Formula  Symmetry  System  Functional  Remark  Work function Φ [eV]
Al₃Ga₂Zr  C2/c  (001) surface, 7.8 Å film  HSE06  -  4.15
NbPd₈Ti₂  C2/m  (001) surface, 12.0 Å film  mBEEF  -  4.06
Al₅NbRu₆  Immm  (001) surface, 19.1 Å film  PBEsol  -  4.76
In₆Sc₅Ti  Immm  (001) surface, 6.6 Å film  vdW-DF  -  3.31
AgCu₅Zn₄  P4/mmm  (101) surface, 11.4 Å film  HSE12s  -  4.08
MoS₄Ta  Pmma  nanosheet, 3 layers  rVV10  -  6.12
Se₄V₅  I4/m  (101) surface, 9.2 Å film  HSE06  doubtful: the cells may differ in a second way, such as a distortion that only some of them made, so their differences needn't come from the stated change  4.34
Si₂Ti₂W  P4/mbm  (100) surface, 9.7 Å film  r²SCAN  -  4.32